* Zn-doped monoclinic Hf₀.₅Zr₀.₅O₂ (P21/c) with Zn on 3.12% of cation sites and charge-compensating vacancies on 1.56% of O sites, lattice-matched to the polar phase's (001) plane under -2% biaxial strain, own minimum-energy orientation, cation disorder from a single Zr₁₆Hf₁₅ZnO₆₃ SQS: r²SCAN+rVV10 Q_Bader(Zn), mean 1.37 e, Q_Bader(Hf), mean 2.71 e, Q_Bader(Zr), mean 2.67 e, Q_Bader(O), mean -1.35 e
* rock salt ZnO, σij = 0 for all components: r²SCAN+rVV10 Q_Bader(Zn), mean 1.34 e, Q_Bader(O), mean -1.34 e
* antipolar orthorhombic (Pbca) Hf0.5Zr0.5O2 with Zn on 9.38% of the cation sites and compensating vacancies on 4.69% of the O sites, stress-free, one quasi-random Zr15Hf14Zn3O61 cell: r²SCAN+rVV10 Q_Bader(Zn), mean 1.38 e, Q_Bader(Hf), mean 2.72 e, Q_Bader(Zr), mean 2.68 e, Q_Bader(O), mean -1.35 e
* wurtzite ZnO with Sr on 33.3% of the cation sites, stress-free, one quasi-random Zn32Sr16O48 cell: r²SCAN+rVV10 Q_Bader(Zn), mean 1.25 e, Q_Bader(Sr), mean 1.54 e, Q_Bader(O), mean -1.35 e
* layered hexagonal phase of ZnO with a magnesium cation fraction of 50%, constrained to stay flat, Zn₂₄Mg₂₄O₄₈ SQS supercell, one configuration, coherent with wurtzite (0001) at +1% biaxial strain: r²SCAN+rVV10 Q_Bader(Zn), mean 1.29 e, Q_Bader(Mg), mean 1.74 e, Q_Bader(O), mean -1.51 e
* zinc blende ZnO with Na on 4.17% of the cation sites and Sc on 4.17% of the cation sites, stress-free, one quasi-random Zn44Na2Sc2O48 cell: r²SCAN+rVV10 Q_Bader(Zn), mean 1.28 e, Q_Bader(Sc), mean 2.01 e, Q_Bader(Na), mean 0.85 e, Q_Bader(O), mean -1.29 e
* wurtzite Zn₀.₆₇Mg₀.₃₃O with yttrium substituted on 8.33% of cation sites and a compensating cation-vacancy concentration of 4.17% of cation sites, fully relaxed, single Zn₂₆Mg₁₆Y₄O₄₈ SQS: r²SCAN+rVV10 Q_Bader(Zn), mean 1.27 e, Q_Bader(Mg), mean 1.73 e, Q_Bader(Y), mean 2.17 e, Q_Bader(O), mean -1.45 e
* Ca-doped wurtzite ZnO with Ca on 25% of cation sites, (0001) epitaxial film, -1% biaxial strain, alloy modeled by one Zn₃₆Ca₁₂O₄₈ SQS: r²SCAN+rVV10 Q_Bader(Zn), mean 1.27 e, Q_Bader(Ca), mean 1.53 e, Q_Bader(O), mean -1.33 e